Calculated properties

Within PBEsol, VSe2 (P42/mnm) is found to have a magnetic moment of 0.08 μB/atom.
CoPt2Ni5 (I4/mmm) was studied in OFR2, where its magnetic moment equals 0.71 μB/atom.
Bi₂PrZn₃ (P-3m1, No. 164) was studied in PBEsol+SOC, where its magnetic moment equals 0.40 μB/atom.
Within r2SCAN, CrPd4Au3 (I4/mmm) (spins ferromagnetic) is found to have a magnetic moment of 0.46 μB/atom.
Within r2SCAN+SOC, C₈H₃₂B₆CrO₂ (P2₁/c, No. 14) (pressurized to 1.5 GPa) (remark: not the ground state; doubtful: the cells may be in different spin or electronic states, so their differences needn't come from the stated change) is found to have a magnetic moment of 0.08 μB/atom.
FeB-type MnB (Pnma) (spins parallel) was studied in r2SCAN, where its magnetic moment equals 1.02 μB/atom. Experimentally, MnB (Pnma) has a saturation moment per atom of 0.97 μB (0 K).
Within rev-vdW-DF2, Nb₂S₃Se₃V (P3m1, No. 156) is found to have a magnetic moment of 0.09 μB/atom.
CrSe₄Zr (P2/m, No. 10) was studied in HSE06, where its magnetic moment equals 0.41 μB/atom.
Within PBEsol+SOC, CoNi4 (R-3m) is found to have a magnetic moment of 0.83 μB/atom.
Ag₂CoCu₂ (I4/mmm, No. 139) ((001) in-plane biaxial strain of +2%, no out-of-plane cell relaxation) was studied in LDA, where its magnetic moment equals 0.28 μB/atom.
CsRb3Gd4O8 (R-3m) was studied in PBEsol+SOC, where its magnetic moment equals 1.74 μB/atom.
Within PBEsol, AsBrCl₂Mn₃ (Pm, No. 6) (biaxially strained by -0.5% in the (010) plane) is found to have a magnetic moment of 2.06 μB/atom.
Within rev-vdW-DF2, Bi₃CrS₂Se₆ (C2/m, No. 12) (keeping the CrSb₃Se₆S₂ lattice) is found to have a magnetic moment of 0.12 μB/atom.
alpha-Fe2O3 (R-3c) (at 2.5 GPa) was studied in vdW-DF-cx (remark: doubtful: the result may owe much to the strain of another method's geometry), where its magnetic moment equals 0.40 μB/atom. Experiment gives Fe2O3 (α (hematite), R-3c) at ambient pressure a saturation moment per atom of 0.002 μB (in a saturating field, along perpendicular to [111], weak ferromagnetic moment of canted antiferromagnet).
MnZnF4 (Pnc2) was studied in r2SCANh (remark: not the ground state), where its magnetic moment equals 0.83 μB/atom.
Eu₂FH₃ (P-3m1, No. 164) was studied in PBEsol+U, where its magnetic moment equals 2.33 μB/atom.